First-principles data

We ran rev-vdW-DF2//r2SCAN+rVV10 on an inhibitor layer of trimethoxy(phenyl)silane (bound by SiPh(OMe)3 → SiC8H11O2* + CH3O*) on bare TiN(100) (1.78 nm² cell) (remark: r2SCAN+rVV10 missed its lab check on layers' densities and losses; the full layer's count is a toss-up) and found that its saturation coverage (until sites run out or further molecules gain over 0.5 eV less than the first) is 1.7 molecules per nm².
When a Si dangling bond (backed by three Si, a centre of the Pb family) with added SH near the interface of Si(001)/SiO2 interface, model 3 (0.9 Å into the Si from interface 1) is calculated with HISS (remark: one site in one model; the site was built around H, so may be tight; a lower structure may be missing; not checked against measurements), the binding energy (positive if bound) relative to a free SH radical (charge 0 before and after) is 2.93 eV, the binding energy (positive if bound) relative to a free SH radical (Fermi level at the VBM of Si) is 2.86 eV, the binding energy (positive if bound) relative to a free SH radical (Fermi level at mid-gap of Si) is 2.93 eV and the binding energy (positive if bound) relative to a free SH radical (Fermi level at the CBM of Si) is 2.72 eV.
We ran scalar-relativistic MP2 on the isolated neutral Sr–Pb diatomic system (lowest electronic state found, relative to the separate atoms) (remark: not checked against measurements) and found that its interaction energy (0.45 Å apart) is 5122.0 eV, its interaction energy (0.5 Å apart) is 3658.6 eV, its interaction energy (0.6 Å apart) is 2009.7 eV, its interaction energy (0.7 Å apart) is 1187.7 eV, its interaction energy (0.8 Å apart) is 722.3 eV and its interaction energy (0.9 Å apart) is 447.6 eV.
When B at a substitutional site paired with Co in an interstitial position (B_Si–Co_i) in diamond cubic elemental silicon (charge 0, spin 1, about C3v symmetry, nucleus: Si with 4 Si at 2.35 to 2.37 Å, 4.63 Å from the atom with the most spin, mean of 3 alike) is calculated with PBEsol on HSE06 geometries (remark: the isotropic part lacks core polarization), the isotropic ²⁹Si hyperfine coupling a is -4.72 MHz and the axial ²⁹Si hyperfine coupling b (A∥ = a + 2b) is -1.09 MHz.
When a Be-on-Ga substitution paired with a C-on-O substitution (BeGa–CO) in monoclinic gallium sesquioxide (charge +3, at a 6-fold site of Ga and a 4-fold site of O, C1 but nearly Cs symmetry, local vibrational mode: the 3rd highest of 3, mainly a stretch of O-Be) is calculated with RPBE at r2SCAN's lattice (remark: its lab check passed, but had no case like this), the harmonic wavenumber is 904 cm-1.
We ran r2SCAN+rVV10 on rev-vdW-DF2 geometries on an ordered monolayer of the amine C12H27N (R-NH2 → RNH2*, R = dodecyl) on adsorbate-free monoclinic HfO2(001) surface (2.53 molecules per nm², 2 per cell) (remark: this kind of calculation missed its lab check; such changes were mostly too negative; includes a rearrangement of the surface) and found that its change in work function on coating (the step in the vacuum level, with no band bending) is -1.63 eV.
We ran scalar-relativistic r2SCAN on the isolated neutral Br–Pb diatomic system (lowest electronic state found, spin-unrestricted) and found that its expectation value of S² (0.35 Å apart) is 0.75, its expectation value of S² (0.4 Å apart) is 3.77, its expectation value of S² (0.45 Å apart) is 3.77, its expectation value of S² (0.5 Å apart) is 3.79, its expectation value of S² (0.6 Å apart) is 3.76 and its expectation value of S² (0.7 Å apart) is 3.76.
We ran B2GP-PLYP-D3(BJ)//ωB97X-D3(BJ) on the gas-phase dissociative electron attachment e⁻ + CH2(SiMe3)2 → CH2SiMe3⁻ + SiMe3 (parent molecule: bis(trimethylsilyl)methane) (remark: not checked against measurements) and found that its thermochemical threshold energy at 0 K is 3.10 eV.
When a Ni-on-B substitution (NiB) in c-boron nitride (in its lowest form at each charge) is calculated with r²SCAN (remark: not checked against measurements), the isotropic principal value of the elastic dipole (positive if it expands the crystal) (charge 0) is 20.9 eV.
We ran r²SCAN on an Al-on-Si substitution paired with O in an interstitial position (Al_Si–O_i) in beta-trisilicon tetranitride (charge -1, atom: O with 1 N at 1.51 Å and 1 Al at 1.88 Å, part of the defect) and found that its Bader charge of O (ground state) is -0.87 e.
We ran transition-state theory with Eckart tunneling on ωB97M-V//ωB97X-D3(BJ) on the gas-phase abstraction Ru(C6H6)(chd) + NH2 → Ru(cyclo[CH2CHCHCHCHCH])(C6H6) + NH3 (chd: 1,3-cyclohexadiene) (remark: not checked against measurements) and found that its log10 of the reaction probability per collision (100 °C, high-pressure limit) is -6.1, its log10 of the reaction probability per collision (200 °C, high-pressure limit) is -5.8, its log10 of the reaction probability per collision (300 °C, high-pressure limit) is -5.6 and its log10 of the reaction probability per collision (400 °C, high-pressure limit) is -5.4.
We ran LAK on r2SCAN geometries on an O atom (neighbours Ga at 1.83 Å (which has 3 O), Ga at 1.86 Å (4 O), Zn at 1.94 Å (4 O); 3.04 Å from the defect) at an O vacancy (charge +1; the missing O was bonded to 3 Ga; nearest metals Ga at 1.9 Å, Ga at 1.9 Å, Ga at 2.1 Å, Ga at 3.5 Å and Ga at 3.6 Å) in amorphous In-Ga-Zn-O (In:Ga:Zn = 1:3:2) (remark: a learned potential made the glass; this form is never the stable one in HSE06) and found that its net s spin on the atom (in its PAW sphere) is 0.007 electrons and its net p spin on the atom (in its PAW sphere) is 0.054 electrons.
We ran rev-vdW-DF2 on r2SCAN+rVV10 geometries on free-standing h-BN monolayer with one six-membered ring removed, plus one In adatom (remark: the same calculation in r2SCAN+rVV10 missed its lab check) and found that its binding energy (at its deepest site, against the free atom, positive if bound) is 4.09 eV and its energy relative to an adatom on the pristine sheet (at its deepest site) is -3.80 eV.
When the gas-phase reaction ZnH(NEtMe) → ZnH + NEtMe is calculated with a collision-limit estimate on CCSD(T)//PBE0-D3(BJ) (remark: not checked against measurements), the log10 of an upper bound on the high-pressure rate constant in s⁻¹ (200 °C) is -17.0, the log10 of an upper bound on the high-pressure rate constant in s⁻¹ (300 °C) is -10.9 and the log10 of an upper bound on the high-pressure rate constant in s⁻¹ (400 °C) is -6.6.
When H in an interstitial position (H_i) in bixbyite diindium trioxide (Ia-3) (charge +1, C1 symmetry, local vibrational mode: the 2nd highest of 4, a bend or wag of H across its bond to O) is calculated with r²SCAN, the harmonic wavenumber is 1037 cm-1 and the harmonic wavenumber (D in place of the defect's H) is 750 cm-1.
We ran B2GP-PLYP-D3(BJ)//ωB97X-D3(BJ) on the gas-phase dissociative ionization e⁻ + SnCl2(NMe2) → SnCl2⁺ + NMe2 + 2 e⁻ (remark: not checked against measurements) and found that its thermochemical threshold energy at 0 K is 11.03 eV.